First-principles data

rhombohedral Hf2N2Zr (space group R3m)
functional: HSE06 hybrid DFT
remark: doubtful: it includes the strain energy of another functional's geometry
enthalpy of formation: -1.45 eV/atom

orthorhombic Cd6Pb2SSe4Te3 (space group Fmm2)
functional: PET-OMat-S (machine-learned potential)
enthalpy of formation: -0.48 eV/atom

Hf4AuZnN2 (space group P-6m2)
functional: r2SCAN+SOC
remark: doubtful: it includes the strain energy of another functional's geometry
enthalpy of formation: -1.11 eV/atom

monoclinic Pd3Se2Te2 (space group Cm)
functional: rev-vdW-DF2
remark: doubtful: it includes the strain energy of another functional's geometry
enthalpy of formation: -0.30 eV/atom